Simulation summary

Formula, Symmetry, Theory, ΔE vs. R3c order [meV atom⁻¹]
LiBiO3 (lithium bismuthate), R-3, SevenNet-l3i5 (machine-learned potential), 7.971